Calculated properties

1. Ca3SmMn4O12 [Pm]: PBE+U E_form -2.7 eV/atom
2. Co2NiGaN [P4/mmm]: LDA (remark: doubtful: it includes the strain energy of another functional's geometry) E_form -0.3 eV/atom
3. Co-Pt-Al compound Co2Pt3Al5 [Cmmm, #65]: r2SCAN (remark: doubtful: it includes the strain energy of another functional's geometry) E_form -0.8 eV/atom
4. Fe2Co3Au3 [P-4m2]: SevenNet-0 (machine-learned potential) E_form 0.2 eV/atom
5. Li3Fe4CdO8 (lithium iron cadmium oxide) [C2/m, #12]: PBE+U E_form -1.8 eV/atom
6. YAlO3 [R-3c]: SevenNet-0 (machine-learned potential) E_form -3.3 eV/atom [measured: YAlO3 (perovskite, Pnma): formation enthalpy -1813.4 kJ/mol (298 K)]
7. AgCuI2 [P3m1]: PBE+SOC E_form -0.3 eV/atom
8. Ga2AlPAs2 [P3m1]: LDA E_form -0.4 eV/atom
9. PbCdSb4O12 [P-31m, #162]: PBEsol E_form -1.5 eV/atom
10. W3ReS6Se2 [P3m1, #156]: LDA (remark: doubtful: it includes the strain energy of another functional's geometry) E_form -0.8 eV/atom
11. InSb (indium antimonide) [P4/mmm, #123]: PBEsol E_form 0.1 eV/atom [measured: InSb (zincblende, F-43m): formation enthalpy -30.5 kJ/mol (300 K)]
12. Zn6S3Te2Se [P31m, #157]: PBE E_form -0.6 eV/atom
13. Ba4HfSnO8 (barium hafnium tin oxide) [C2/m, #12]: WC E_form -3.0 eV/atom
14. VW3Si4 (vanadium tungsten silicide) [Pmm2, #25]: PET-OMAD-S (machine-learned potential) E_form -0.2 eV/atom
15. TiMoN (titanium molybdenum nitride) [I-4m2, #119]: PBEsol (remark: doubtful: it includes the strain energy of another functional's geometry) E_form -1.0 eV/atom
16. GaIn2BN4 [P3m1]: PET-OMAD-S (machine-learned potential) E_form 0.0 eV/atom